Calculated properties

[r2SCAN meta-GGA] orthorhombic AuY₂Ca in Cmcm: Ca 3d projected DOS at the Fermi level (states/eV per Ca atom) = 0.42, Y 4d projected DOS at the Fermi level (states/eV per Y atom) = 0.90, Au 5d projected DOS at the Fermi level (states/eV per Au atom) = 0.042
[r2SCAN meta-GGA] Pd3AuIn in Cmcm: DOS(E_F) = 0.41 per eV per atom